First-principles data

tetragonal lithium pyrosilicate (Li₆Si₂O₇) [P4̄2₁m, no. 113], (001) slab
functional: DFT (r2SCAN)
surface energy: 0.50 J/m2

Cd4ZnSe5 [I-4], temperature: 300
functional: Boltzmann equation in r2SCAN
mean lattice thermal conductivity at 300 K by the Boltzmann equation in r2SCAN: 5.35 W/(m K)
lattice thermal conductivity in its worst direction at 300 K by the Boltzmann equation in r2SCAN: 4.63 W/(m K)
ratio of the best direction's lattice thermal conductivity to the worst's at 300 K by the Boltzmann equation in r2SCAN: 1.24
mean width of the phonons, as a share of their frequency, at 300 K by the Boltzmann equation in r2SCAN: 2.40 %
share of the lattice thermal conductivity that is tunnelling between modes at 300 K by the Boltzmann equation in r2SCAN: 2.45 %

ZrNb3O6 [R-3], gap: HSE06, wavelength: 589, thickness: 500
functional: r2SCAN with independent particles and HSE06's gap
spread of the onset of absorption between polarisations: 0.04 eV
absorption coefficient at 589 nm: 0.00 per μm
limiting solar efficiency of a film 500 nm thick: 16.1 %
electronic permittivity by independent particles: 7.15

rhombohedral Ni₃TiY₂ [R3̄m, no. 166]
functional: DFT (r2SCAN)
root-mean-square Fermi velocity: 3.31 10⁵ m/s
plasma frequency along a: 3.79 eV
plasma frequency along b: 3.79 eV
plasma frequency along c: 3.68 eV

orthorhombic BeCdS₂ [Pna2₁, no. 33]
functional: hybrid DFT (HSE06)
theoretical band gap: 3.60 eV

tetragonal Ga₂Mn [P4/mmm, no. 123]
functional: DFT (r2SCAN)
volume: 16.3 Å³/atom

triclinic MoHg₃O₆ [P1̄, no. 2]
functional: AMSET (on r2SCAN's bands)
mobility of electrons in the photodiode: 11.7 cm²/(V s)
mobility of holes in the photodiode: 1.7 cm²/(V s)

rhombohedral GdRbSe₂ [R3̄m, no. 166]
functional: DFT (r2SCAN)
formation energy: -2.00 eV/atom

monoclinic GaCo₂Fe₈(112) surface [C2/m, no. 12]
functional: DFT (r2SCAN)
work function: 4.81 eV

orthorhombic Bi₂O₅Te [Aem2, no. 39], gap: HSE06, wavelength: 589, thickness: 500
functional: r2SCAN with independent particles and HSE06's gap, at long wavelengths
long-wave refractive index by independent particles: 2.207
long-wave birefringence by independent particles: 0.051
experimental value: refractive index = 2.35 (smirnite, at 589 nm, least principal value)

RaSrMgP2 [Cmc21]
functional: r2SCAN+rVV10
density: 4.63 g/cm³
energy above competing phases: 68 meV/atom
cohesive energy: 3.62 eV/atom

cubic Tc₂TaHf [Fm3̄m, no. 225]
functional: r2SCAN, for the best-conducting or the mean polarisation
remark: above a zero of ε1 at 1.50 eV that is too damped to count
energy of the lowest plasmon for the best-conducting or the mean polarisation: 15.38 eV

stannite GaZn₂CuSe₄, gap: HSE06, wavelength: 589, thickness: 500
functional: r2SCAN with independent particles and HSE06's gap
spread of the onset of absorption between polarisations: 0.07 eV
absorption coefficient at 589 nm: 3.42 per μm
limiting solar efficiency of a film 500 nm thick: 24.3 %
electronic permittivity by independent particles: 6.86

cubic In₄Ni₄Sr₃ [I4̄3m, no. 217]
functional: DFT (r2SCAN)
shear modulus: 30 GPa
Young's modulus: 77 GPa

Ca4ZnO5 [I4]
functional: DFT (r2SCAN)
shear modulus: 70 GPa
Young's modulus: 174 GPa

monoclinic Co₂Ge₃ [C2/c, no. 15]
functional: DFT (r2SCAN)
root-mean-square Fermi velocity: 2.14 10⁵ m/s
plasma frequency along a: 1.78 eV
plasma frequency along b: 1.70 eV
plasma frequency along c: 1.57 eV